Simulation summary

Formula & Space group & Method & Volume per atom [Å³/atom] \\
\hline
TaSb3O8F4 & Fmmm & PBEsol & 14.8 \\
beta-Ge$_3$N$_4$ & - & PBEsol & 12.4 \\
ScCoTe (scandium cobalt telluride) & F$\bar{4}$3m & PBE & 18.5 \\
BaSiGe & I4$_1$md & PET-MAD-S 1.6 (machine-learned potential) & 26.9 \\